Computed values

| formula | space group | system | method | result |
|---|---|---|---|---|
| pyrochlore calcium pyrotantalate | - | Pd on the Ca site, 1 in every 8 substituted | DFT (PBEsol) | substitution energy E_sub 7.32 eV |
| Ir₃Ti₂Zr₃ | No. 193 | - | DFT (PBEsol) | second-order elastic constant C33 292.0 GPa; second-order elastic constant C44 51.20 GPa; νH 0.365 |